DFT results

WC-type CrC [P6̄m2, no. 187] / r2SCAN meta-GGA / K0: 362 GPa
TiSnWO₆ (titanium tin tungsten oxide) [P2₁/c, no. 14] / r2SCAN meta-GGA / ΔEf: -2.45 eV per atom
Sr₂Br₃F₁₃ [P1̄, no. 2] / PBE0 / cell volume per atom: 19.9 Å³/atom
Mg₄B₄O [P3̄m1, no. 164] / r2SCAN meta-GGA / cell volume per atom: 10.9 Å³/atom
Hg5CdS6 [P31m] / HSE06 hybrid DFT / calculated Eg (direct): 0.71 eV / mass per unit volume: 6.99 g/cc / signed distance to the hull of all other phases (positive above): 1 meV/atom
Li₄CuZnSi₂ (lithium copper zinc silicide) [P6̄m2, no. 187] / r2SCAN meta-GGA / width of the hyperbolic energy window: 0.69 eV / C* (CIE L*C*h): 4 / CIE 1976 lightness (L*): 64 / colour coordinate a*: -1 / b* (yellowness/blueness): -4 / minimum plasma frequency over polarization directions: 0.44 eV
AcP (actinium phosphide) [Fm3̄m, no. 225], temperature: 600, bands: hse06, carriers: electrons, doping: 19 / AMSET without the carriers' screening of phonons (r2SCAN's bands fitted to HSE06's, with spin-orbit coupling) / μe (AMSET, 600 K): 79 cm2/V·s / AMSET-calculated n-type mobility at 600 K along the axis with the second-highest mobility: 79 cm2/V·s / Fröhlich scattering fraction for electrons in the impurity-free crystal at 600 K: 96 % / inverse electron lifetime due to polar phonons in the impurity-free crystal at 600 K: 100.2 per ps / AMSET-calculated mobility at 600 K for an electron concentration of 10¹⁹ cm⁻³: 73 cm2/V·s / electrical conductivity at an electron concentration of 10¹⁹ cm⁻³ and 600 K (AMSET): 118 S/cm
InN (indium nitride) [Pbca, no. 61], temperature: 1600 / PET-MAD, by classical dynamics / mean linear thermal expansion coefficient from 300 to 1600 K by molecular dynamics with a universal interatomic potential: 6.4 ppm/°C
Cs₃H₂I [P3̄m1, no. 164] / HSE06 hybrid DFT / calculated Eg (direct): 3.64 eV / calculated band gap with SOC: 3.62 eV
Ca2Pd2Sn [C2/c], (110) surface / r2SCAN meta-GGA / vacuum work function: 2.41 eV
PbSn3O8 [C222], (110) surface / r2SCAN+rVV10 / surface energy: 1.34 J/m²
AlBN₂ (102) [I4̄2d, no. 122] / r2SCAN meta-GGA / ionisation energy: 5.72 eV
La₃Sb₅Te₁₂ [R3m, no. 160] / optB86b-vdW / ΔEf: -0.60 eV per atom
Ba₂Hg(BO₃)₂ [Aea2, no. 41] / r2SCAN0 / ΔEf: -2.51 eV per atom
ZrNH [F4̄3m, no. 216] / TASK / calculated smallest vertical gap minus fundamental gap at the TASK level: 0.18 eV
V₂IrC (vanadium iridium carbide) [R3̄m, no. 166] / r2SCAN meta-GGA / shear modulus of elasticity: 143 GPa / E-modulus: 368 GPa